Formula, Symmetry, System, Method, Remark, Result, experimental value
InN4ScY2(11-20) surface, R3m, 5.0-Å-thick slab, PBEsol, -, surface energy 2.41 J/m², -
BaSi2 (barium silicide), P6/mmm, -, PBEsol, -, density of states within about 0.2 eV of the Fermi level 0.582 states/eV per atom, -
zinc-blende gallium(III) antimonide(110) surface, -, 11.0-Å-thick slab, PBEsol, -, ionization potential 4.44 eV, "ionisation energy = 4.79 eV (single crystal, (110) face, 1x1 surface)"
S6Sn2Ti, C2/m, "2D sheet, 2 layers thick", PET-OMat-S+D3(BJ) (machine-learned potential), -, cleavage energy 0.37 J/m², -
PbCdSSe, P3m1, "(11-20) surface, 6.1 Å film", r2SCAN, -, ionization potential 5.06 eV, -
CHf2Si, Imm2, "tin-for-silicon substitution, doped with 25% tin", WC, -, density of states within about 0.4 eV of the Fermi level 0.624 states/eV per atom, -
Al2As3Ga(100) surface, I-4m2, 4.0-Å-thick slab, PBEsol, -, electron affinity 3.79 eV, -
RhRu2, Cmcm, -, r2SCAN, doubtful: it includes the strain energy of another functional's geometry, energy of formation 0.00 eV per atom, -
Ir3Ru, Pm-3m, -, PBE, -, "density of states within about 0.4 eV of the Fermi level 0.972 states/eV per atom; Young's modulus (Hill average) 568.2 GPa; Drude plasma energy (mean over directions) 9.756 eV; resistivity times mean free path, ρλ (mean over directions) 4.008 10⁻¹⁶ Ω m²; energy of mixing from Ir and Ru in the Fm-3m structure -59.84 meV/atom", -
galena (lead monosulfide), Fm-3m, -, PET-OMat-S (machine-learned potential), -, shear modulus (Hill average) 26.40 GPa; Young's modulus (Hill average) 67.14 GPa; elastic constant C11 120.8 GPa; elastic constant C12 13.08 GPa; elastic constant C44 15.66 GPa; Poisson's ratio (Hill average) 0.272, "shear modulus = 34.3 GPa (treated as isotropic solid), Young's modulus = 70.2 GPa (300 K, from measured sound speeds, ultrasonic pulse-echo), C11 = 127 GPa (galena, single crystal, 298 K), C12 = 29.8 GPa (300 K), C44 = 24.8 GPa (galena, single crystal, 298 K), Poisson's ratio = 0.27 (polycrystal, PECS sintered)"
Ga3Al2P5, Cm, -, LDA, -, energy of formation -0.49 eV per atom, -
BaK5Sb3Sr, I-4m2, -, PBEsol, -, mean electron mass 0.16 electron masses, -
Fe2MnNi3, Pmmm, -, PET-OMat-S (machine-learned potential), -, volume 11.4 Å³ per atom, -
AlAsIn2P2(11-20) surface, P3m1, 4.2-Å-thick slab, PBE, -, surface energy 0.45 J/m², -
AlAs (aluminium arsenide), -, "(10-10) slab, around 14 angstroms thick, outermost arsenic swapped out for nitrogen", HSE06, -, calculated smallest direct gap 1.628 eV, -
monoclinic disilver carbonate(001) surface, -, 14.8-Å-thick slab, PBE, -, calculated smallest direct gap 0.909 eV, -
gamma-CuTi(110) surface, P4/nmm, 4.4-Å-thick slab, PBE, -, density of states within about 0.2 eV of the Fermi level 1.143 states/eV per atom, -
Ge4Si4Ta3W, Cm, -, MACE-MPA-0 (machine-learned potential), -, volume 15.2 Å³ per atom, -
BeTe, F-43m, "(110) surface, 6.0 Å film", LAK, -, electron affinity 3.88 eV, -
S4Se2Sn3, -, "zirconium-for-tin substitution (site 1 of 2) in a sheet, 1-in-12 replacement", PBE, -, ionization potential 6.52 eV, -
HfN4Nb2Ta, P3m1, "neutral niobium monovacancy (site 2 of 2), 32-atom host supercell, chemical potentials taken from the elemental phases", PBEsol, -, defect formation energy 3.02 eV, -
La2Sb(100) surface, I4/mmm, 9.1-Å-thick slab, PBEsol, -, surface energy 0.91 J/m², -
In2Ga2S3Se, P3m1, "neutral Ga vacancy (site 1 of 2), under +1.5% of biaxial strain in the (0001) plane, 32-atom cell, from the pure elements", PBE+D3(BJ), -, defect formation energy 2.97 eV, -
4H-carborundum, -, "nitrogen-for-carbon substitution (site 2 of 2), 1-in-16 replacement", r2SCAN, doubtful, net spin moment of the cell 0.186 μB; largest spin moment on one atom 0.013 μB, -
NaLaO2 (sodium lanthanum oxide), R-3m, -, HSE06@PBE, -, calculated band gap 5.50 eV, -
Al2NP, R-3m, "(10-10) surface, 5.5 Å film", PBE, "doubtful: the k-mesh, or the interpolation on it, may be too coarse", density of states within about 0.2 eV of the Fermi level 0.260 states/eV per atom, -
BiSbSeTe2, C2/m, "2D sheet, 2 layers thick", PBE+D3(BJ), -, electron affinity 4.47 eV, -
AsIn8PSb6, Imm2, -, SevenNet-l3i5 (machine-learned potential), -, longitudinal speed of sound in a polycrystal 3.388 km/s; transverse speed of sound in a polycrystal 1.673 km/s; elastic Debye temperature 171.9 K, -
M'-yttrium orthotantalate(010) surface, -, 16.3-Å-thick slab, LDA, doubtful: it includes the strain energy of another functional's geometry, surface energy 0.97 J/m², -
GeSi3, P-6m2, "boron-for-silicon substitution (site 1 of 3), 1-in-24 replacement", r2SCAN+rVV10, doubtful: it includes the strain energy of another functional's geometry, substitution energy 0.88 eV, -
CdO6Zn5, P3m1, "copper-for-zinc substitution (site 1 of 5), 1-in-15 replacement", PBEsol+U, -, net spin moment of the cell 0.998 μB; largest spin moment on one atom 0.811 μB, -
TiFeB2, Pmn21, "neutral B vacancy (9-fold site), 32-atom cell, from the pure elements", PBE, not the ground state, defect formation energy 2.27 eV, -